Simulation summary

HSE06 hybrid DFT predicts that Pt on Si's site near the interface of pseudomorphic Si0.75Ge0.25 on Si(001) (d = 1.9 Å into Si from interface 1, 4 bonded Si neighbours) (remark: one site in one model; this method missed its lab check) has a Fermi contact coupling of 195Pt at the atom carrying the most spin, charge state -1 of -251.5 MHz.